| Compound | Symmetry | Case | Theory | Remark | Result |
|---|---|---|---|---|---|
| 4H-silicon carbide | No. 186 | Sb substitutional on Si, 4H structure, h site of the Si sublattice, defect charge +1, 1 × 10^20 defects per cm³, scattering by free carriers omitted | r2SCAN + T-matrix and Boltzmann transport | this method missed its lab check on dopants that give free carriers | average mass-only phonon-defect scattering rate at 2 THz 1.0 ns⁻¹; average mass-only phonon-defect scattering rate at 3 THz 8.2 ns⁻¹; average mass-only phonon-defect scattering rate at 4 THz 60 ns⁻¹; average mass-only phonon-defect scattering rate at 6 THz 320 ns⁻¹; average mass-only phonon-defect scattering rate at 8 THz 78 ns⁻¹; average mass-only phonon-defect scattering rate at 12 THz 65 ns⁻¹ |
| indium gallium zinc oxide | No. 160 | Nb substitutional on In, ordered structure, +2 charge state, defect concentration 1×10²⁰ cm⁻³, electron-phonon scattering neglected | r2SCAN + T-matrix and Boltzmann transport | this method missed its lab check on dopants that give free carriers; the change in the bonds probably reaches beyond the atoms calculated; the real, disordered material conducts heat much less well | average mass-only phonon-defect scattering rate at 0.5 THz 0.00056 ns⁻¹; average mass-only phonon-defect scattering rate at 1 THz 0.0086 ns⁻¹; average mass-only phonon-defect scattering rate at 1.5 THz 0.049 ns⁻¹; average mass-only phonon-defect scattering rate at 2 THz 0.14 ns⁻¹; average mass-only phonon-defect scattering rate at 3 THz 13 ns⁻¹; average mass-only phonon-defect scattering rate at 4 THz 3.6 ns⁻¹ |
| α-gallium oxide | No. 167 | As substitutional on Ga, N_defect = 1e20 cm^-3, charge state +2, free-carrier scattering omitted | PBEsol (partly with r2SCAN force constants) + T-matrix and Boltzmann transport | the same calculation in r2SCAN missed its lab check on dopants that give free carriers | average mass-only phonon-defect scattering rate at 1.5 THz 0.0017 ns⁻¹; average mass-only phonon-defect scattering rate at 2 THz 0.0060 ns⁻¹; average mass-only phonon-defect scattering rate at 3 THz 0.052 ns⁻¹; average mass-only phonon-defect scattering rate at 4 THz 0.41 ns⁻¹; average mass-only phonon-defect scattering rate at 6 THz 0.54 ns⁻¹; average mass-only phonon-defect scattering rate at 8 THz 0.64 ns⁻¹ |
| boron nitride | No. 216 | W substitutional on B, uncharged, spin moment 1 μB per defect, 1e20 defects per cm³ | HSE06 (partly with r2SCAN force constants) + T-matrix and Boltzmann transport | the same calculation in r2SCAN missed its lab check; leaves out scattering by the defect's spin or reorientation; from a small supercell, whose images affect the defect strongly; the force constants are rough | average mass-only phonon-defect scattering rate at 3 THz 8.7 ns⁻¹; average mass-only phonon-defect scattering rate at 4 THz 71 ns⁻¹; average mass-only phonon-defect scattering rate at 6 THz 660 ns⁻¹; average mass-only phonon-defect scattering rate at 8 THz 120 ns⁻¹; average mass-only phonon-defect scattering rate at 12 THz 57 ns⁻¹; average mass-only phonon-defect scattering rate at 16 THz 55 ns⁻¹ |
| α-alumina | No. 167 | Co substitutional on Al, neutral charge state, defect density 1×10²⁰ cm⁻³ | r2SCAN + T-matrix and Boltzmann transport | this method missed its lab check | average mass-only phonon-defect scattering rate at 2 THz 0.11 ns⁻¹; average mass-only phonon-defect scattering rate at 3 THz 0.69 ns⁻¹; average mass-only phonon-defect scattering rate at 4 THz 3.1 ns⁻¹; average mass-only phonon-defect scattering rate at 6 THz 54 ns⁻¹; average mass-only phonon-defect scattering rate at 8 THz 78 ns⁻¹; average mass-only phonon-defect scattering rate at 12 THz 35 ns⁻¹ |
| cubic aluminum phosphide | - | B substitutional on P, N_defect = 1e20 cm^-3, charge state -2, free-carrier scattering omitted | HSE06 (partly with r2SCAN force constants) + T-matrix and Boltzmann transport | the same calculation in r2SCAN missed its lab check on dopants that give free carriers | average mass-only phonon-defect scattering rate at 1 THz 0.018 ns⁻¹; average mass-only phonon-defect scattering rate at 1.5 THz 0.095 ns⁻¹; average mass-only phonon-defect scattering rate at 2 THz 0.32 ns⁻¹; average mass-only phonon-defect scattering rate at 3 THz 2.0 ns⁻¹; average mass-only phonon-defect scattering rate at 4 THz 9.3 ns⁻¹; average mass-only phonon-defect scattering rate at 6 THz 29 ns⁻¹ |
| zinc-blende Ge0.5Si0.5 | - | P substitutional on Ge, ordered structure, +1 charge state, defect concentration 1×10²⁰ cm⁻³, electron-phonon scattering neglected | HSE06 (partly with r2SCAN force constants) + T-matrix and Boltzmann transport | the same calculation in r2SCAN missed its lab check on dopants that give free carriers; the real, disordered material conducts heat much less well | average mass-only phonon-defect scattering rate at 0.5 THz 0.0031 ns⁻¹; average mass-only phonon-defect scattering rate at 1 THz 0.050 ns⁻¹; average mass-only phonon-defect scattering rate at 1.5 THz 0.26 ns⁻¹; average mass-only phonon-defect scattering rate at 2 THz 0.94 ns⁻¹; average mass-only phonon-defect scattering rate at 3 THz 9.4 ns⁻¹; average mass-only phonon-defect scattering rate at 4 THz 37 ns⁻¹ |
| B4 zinc oxide | - | Al substitutional on Zn, N_defect = 1e20 cm^-3, charge state +1, free-carrier scattering omitted | r2SCAN + T-matrix and Boltzmann transport | this method missed its lab check on dopants that give free carriers; the longest shear waves are probably too slow | average mass-only phonon-defect scattering rate at 0.5 THz 0.0042 ns⁻¹; average mass-only phonon-defect scattering rate at 1 THz 0.060 ns⁻¹ |
| B3 aluminum antimonide | - | Be substitutional on Al, N_defect = 1e20 cm^-3, charge state -1, free-carrier scattering omitted | HSE06 (partly with r2SCAN force constants) + T-matrix and Boltzmann transport | the same calculation in r2SCAN missed its lab check on dopants that give free carriers | average mass-only phonon-defect scattering rate at 0.5 THz 0.0013 ns⁻¹; average mass-only phonon-defect scattering rate at 1 THz 0.025 ns⁻¹; average mass-only phonon-defect scattering rate at 1.5 THz 0.21 ns⁻¹; average mass-only phonon-defect scattering rate at 2 THz 1.2 ns⁻¹; average mass-only phonon-defect scattering rate at 3 THz 2.3 ns⁻¹ |
| cubic gallium arsenide | - | Gd substitutional on Ga, neutral charge state, defect density 1×10²⁰ cm⁻³ | HSE06 (partly with r2SCAN force constants) + T-matrix and Boltzmann transport | the same calculation in r2SCAN missed its lab check; from a small supercell, whose images affect the defect strongly | average mass-only phonon-defect scattering rate at 0.5 THz 0.018 ns⁻¹; average mass-only phonon-defect scattering rate at 1 THz 0.42 ns⁻¹; average mass-only phonon-defect scattering rate at 1.5 THz 5.8 ns⁻¹; average mass-only phonon-defect scattering rate at 2 THz 48 ns⁻¹; average mass-only phonon-defect scattering rate at 3 THz 19 ns⁻¹; average mass-only phonon-defect scattering rate at 4 THz 4.9 ns⁻¹ |
| 2H-aluminum nitride | - | Sc substitutional on Al, neutral charge state, defect density 1×10²⁰ cm⁻³ | r2SCAN + T-matrix and Boltzmann transport | this method missed its lab check | average mass-only phonon-defect scattering rate at 2 THz 0.054 ns⁻¹; average mass-only phonon-defect scattering rate at 3 THz 0.31 ns⁻¹; average mass-only phonon-defect scattering rate at 4 THz 1.2 ns⁻¹; average mass-only phonon-defect scattering rate at 6 THz 13 ns⁻¹; average mass-only phonon-defect scattering rate at 8 THz 36 ns⁻¹; average mass-only phonon-defect scattering rate at 12 THz 27 ns⁻¹ |
| diamond-cubic germanium | - | substitutional Zr impurity, charge q = 0, with off-site relaxation of Zr, n_def = 1×10²⁰ cm⁻³ | HSE06 (partly with r2SCAN force constants) + T-matrix and Boltzmann transport | the same calculation in r2SCAN missed its lab check; from a small supercell, whose images affect the defect strongly | average mass-only phonon-defect scattering rate at 0.5 THz 0.00070 ns⁻¹; average mass-only phonon-defect scattering rate at 1 THz 0.013 ns⁻¹; average mass-only phonon-defect scattering rate at 1.5 THz 0.098 ns⁻¹; average mass-only phonon-defect scattering rate at 2 THz 0.91 ns⁻¹; average mass-only phonon-defect scattering rate at 3 THz 1.9 ns⁻¹; average mass-only phonon-defect scattering rate at 4 THz 0.88 ns⁻¹ |
| zinc-blende boron phosphide | - | As substitutional on B, neutral charge state, defect density 1×10²⁰ cm⁻³ | PBEsol (partly with r2SCAN force constants) + T-matrix and Boltzmann transport | the same calculation in r2SCAN missed its lab check; rough, as its electronic state depends on the k-points | average mass-only phonon-defect scattering rate at 1.5 THz 0.18 ns⁻¹; average mass-only phonon-defect scattering rate at 2 THz 0.66 ns⁻¹; average mass-only phonon-defect scattering rate at 3 THz 5.1 ns⁻¹; average mass-only phonon-defect scattering rate at 4 THz 35 ns⁻¹; average mass-only phonon-defect scattering rate at 6 THz 180 ns⁻¹; average mass-only phonon-defect scattering rate at 8 THz 74 ns⁻¹ |
| bixbyite In2O3 | Ia-3 | Si on In's site, S6-symmetric In site, charge +1, no free-carrier scattering, 1e20 defects/cm³ | r2SCAN + T-matrix and Boltzmann transport | this method missed its lab check on dopants that give free carriers | average mass-only phonon-defect scattering rate at 0.5 THz 0.0087 ns⁻¹; average mass-only phonon-defect scattering rate at 1 THz 0.13 ns⁻¹; average mass-only phonon-defect scattering rate at 1.5 THz 0.63 ns⁻¹; average mass-only phonon-defect scattering rate at 2 THz 2.0 ns⁻¹; average mass-only phonon-defect scattering rate at 3 THz 16 ns⁻¹; average mass-only phonon-defect scattering rate at 4 THz 28 ns⁻¹ |
| wurtzite BeO | P63mc | Si on Be's site, neutral, 1e20 defects/cm³ | PBEsol (partly with r2SCAN force constants) + T-matrix and Boltzmann transport | the same calculation in r2SCAN missed its lab check; rough, as a distortion around the defect is nearly unstable | average mass-only phonon-defect scattering rate at 3 THz 0.28 ns⁻¹; average mass-only phonon-defect scattering rate at 4 THz 1.0 ns⁻¹; average mass-only phonon-defect scattering rate at 6 THz 8.9 ns⁻¹; average mass-only phonon-defect scattering rate at 8 THz 62 ns⁻¹; average mass-only phonon-defect scattering rate at 12 THz 48 ns⁻¹; average mass-only phonon-defect scattering rate at 16 THz 75 ns⁻¹ |
| rutile tin dioxide | - | Sc substitutional on Sn, N_defect = 1e20 cm^-3, charge state -1, free-carrier scattering omitted | PBEsol (partly with r2SCAN force constants) + T-matrix and Boltzmann transport | the same calculation in r2SCAN missed its lab check on dopants that give free carriers | average mass-only phonon-defect scattering rate at 1.5 THz 0.34 ns⁻¹; average mass-only phonon-defect scattering rate at 2 THz 1.2 ns⁻¹; average mass-only phonon-defect scattering rate at 3 THz 8.3 ns⁻¹; average mass-only phonon-defect scattering rate at 4 THz 31 ns⁻¹; average mass-only phonon-defect scattering rate at 6 THz 38 ns⁻¹; average mass-only phonon-defect scattering rate at 8 THz 64 ns⁻¹ |